| crystal | symmetry | system | functional | result |
|---|---|---|---|---|
| MgNiO3 | No. 148 | - | r2SCAN | K0 187 GPa |
| LuTi8O6 | No. 10 | (001) face | r2SCAN | vacuum work function 3.10 eV |
| Ti2AlGe3 | No. 38 | - | r2SCAN | magnetic moment 0.00 Bohr magnetons per atom |
| Pt3PbSn5 | No. 15 | - | r2SCAN | ΔHf -0.39 eV atom⁻¹ |
| CaCd5As2Cl6 | No. 164 | - | r²SCAN+rVV10 | mean atomic volume 27.3 Å3/atom |
| Mg2Ni3O6 | C2/m | - | HSE06 | theoretical Eg 2.03 eV |
| BaCa8Y4Hf16Cu6Te12Se | P4/mmm | - | r2SCAN | G-modulus 33 GPa; modulus of elasticity in tension 85 GPa |
| Ag6Mn5FeF36 | No. 2 | - | r²SCAN+U | density 4.50 g/cm3; formation energy with respect to competing phases 10 meV atom⁻¹; total density of states (TDOS) at EF 0.34 per eV per atom |